Simulation summary

PBEsol predicts that Li3Pt7 (C2/m) has a ΔHf of -0.38 eV atom⁻¹.

SCAN+rVV10 predicts that BiBa2Cl (R-3m) has a ΔHf of -1.78 eV atom⁻¹.